DFT results

interstitial N at the Σ5 (310)[001] symmetric tilt grain boundary in bcc Mo, 0 K tensile test normal to the grain boundary with no lateral cell relaxation, one N atom for every 0.31 nm² of boundary, 52-site bicrystal model measuring 5.2 Å in its narrowest direction with a boundary every 13 Å, original gauge length for strain taken as the clean bicrystal's length by r²SCAN -> distance between the Mo-N neighbours that the load stretches most (at the highest stress) 2.58 Å, largest empty-sphere radius at the maximum stress, measured to nuclear centers 2.1 angstrom, maximum sideways shift between adjacent atoms at the stress peak 0.2 angstrom